At the r²SCAN+rVV10 level, a Cl atom (in ClHf; bonded to Hf) of the adsorbed product of the step O-H* + (O)2HfCl2* → (O)3HfCl* + HCl (earlier: HfCl4 binds at O-H and loses Cl as HCl, then the grafted group loses Cl as HCl to another O-H) on hydroxylated α-Al2O3(0001), with 15.3 bridging OH per nm² (coverage 0.73 per nm²) (remark: the product may have lower forms) shows a bond length Cl-Hf of 2.39 Å and a height above the adsorbate-free surface's top heavy atom of 3.2 Å.